Calculated properties

PET-OMAD-S (machine-learned potential) gives Zr5C4 (space group R-3m) a formation enthalpy of -0.85 eV/atom.